First-principles data

AuNb8 in I4/mmm, tetragonal; r2SCAN; lattice constant a: 9.737 Å; lattice constant c: 3.404 Å; density: 9.675 g/cm³; mean distance to the nearest neighbour: 2.834 Å
Sn3Si2Ge in Imm2, -1% biaxial strain in the (001) plane; HSE06; lattice constant a: 4.232 Å; lattice constant b: 12.60 Å; lattice constant c: 6.101 Å; density: 4.949 g/cm³; mean distance to the nearest neighbour: 2.502 Å; shortest distance from Si to its first shell of neighbours: 2.400 Å
ZnNi2FeN in P4/mmm, tetragonal; r2SCAN; lattice constant a: 3.787 Å; density: 7.874 g/cm³; mean distance to the nearest neighbour: 2.031 Å
CdMgSe2 in P-4m2, tetragonal; r2SCAN; lattice constant a: 4.278 Å; lattice constant c: 12.04 Å; density: 4.441 g/cm³; mean distance to the nearest neighbour: 2.605 Å; shortest distance from Mg to its first shell of neighbours: 2.577 Å; longest distance from Mg to its first shell of neighbours: 2.584 Å
SnHfO4 in Pmmm, orthorhombic; r2SCAN; lattice constant a: 3.202 Å; lattice constant b: 6.782 Å; lattice constant c: 6.791 Å; density: 8.134 g/cm³; mean distance to the nearest neighbour: 2.072 Å
K6Hg3O in C2/m, at 1 GPa; r2SCAN (remark: doubtful: two programs disagree under PBEsol); lattice constant a: 13.10 Å
strontium hafnate (SrHfO3) in Cmcm, orthorhombic; r2SCAN; lattice constant a: 8.130 Å; lattice constant b: 8.225 Å; lattice constant c: 8.183 Å; density: 7.626 g/cm³; mean distance to the nearest neighbour: 2.183 Å; shortest distance from Sr to its first shell of neighbours: 2.518 Å [lab value: SrHfO3 (orthorhombic perovskite, Pnma): density 7.6 g/cm³]
In2Mg6N in Fm-3m, cubic; r2SCAN; lattice constant a: 8.818 Å; density: 3.772 g/cm³; mean distance to the nearest neighbour: 2.366 Å